When an M-phase (P21/c) Hf0.5Zr0.5O2 (001) film with 6 layers of metal ions and vacuum on both sides (Hf and Zr in alternate planes, 2×1 cell, bare, doped with 1 Be for Hf and 1 O vacancy per 53 Å² cell, dopants in the outermost cation layer at the face with the lower vacuum level before doping) is calculated with LDA on r²SCAN+rVV10 geometries (remark: the same calculation in r2SCAN+rVV10 missed its lab check), the Be segregation energy from the middle of the slab, negative values favourable is -2.006 eV per Be.
We ran r²SCAN+rVV10 on a free-standing (001) slab of polar orthorhombic (Pca21) HfO2 with 6 cation layers (polar axis [001], 1×2 slab with 2 OH⁻ added to the positively poled face and 2 H⁺ to the negatively poled face, 1 Hf replaced by Be and 1 O removed per 52 Å² cell, Be in the outermost cation layer of the positively poled face) (remark: this method missed its lab check; includes a lasting rearrangement of the host; includes a rearrangement of a face with the dopants in the middle) and found that its Be segregation energy from the middle of the slab, negative values favourable is -0.635 eV per Be.